Calculated properties

thermal ALD of Ir on Ir(211) using Ir(CH$_{2}$CHCH$_{2}$)$_{3}$ and O$_{2}$, doses: 10 Pa for 2 s then 100 Pa for 10 s, with 5 s purges | a mean-field microkinetic model on RPBE//rev-vdW-DF2 (worse than guessing on published processes) (remark: this model missed its lab check; every site acts as a step edge in the model; the precursor already loosens a ligand as it lands; the model has no sink for the precursor's carbon, so any that stays limits growth; crowding rests on a rough rule; etching, with solid C favoured; that may be false, as this functional puts deposition too far uphill; etching may be this functional's error) | net Ir loading per cycle at T = 100 °C: -0.42 atoms/nm²
dissociative electron capture by gaseous MgCl(NiPr$_{2}$) to form the MgCl⁻ anion and neutral NiPr$_{2}$ | B2GP-PLYP-D3(BJ)//ωB97X-D3(BJ) (remark: not checked against measurements) | thermochemical reaction threshold ΔE(0 K): 1.60 eV
cubic scandium oxide, missing Sc atom, 6-fold O-coordinated Sc site, mean distance 2.12 Å, total magnetic moment 0 μB for q = -1 and 1 μB for q = -2, metastable configuration for q = -2 | DD-r2SCAN (remark: one charge is never the lowest (negative U); a lower electronic state was found; such values missed their lab check) | E$_{em}$^vert (e⁻ capture, initial q = -1): 0.11 eV | vertical excitation energy from the VBM to the defect level, initial charge state -1: 6.60 eV
Mo2C in Pbcn, Sb migration by the vacancy mechanism, on Mo's site, paired with a vacancy of Mo, axes a < c < b | r2SCAN (remark: this method missed its lab check) | extrinsic diffusion activation energy (fixed vacancy concentration): 2.01 eV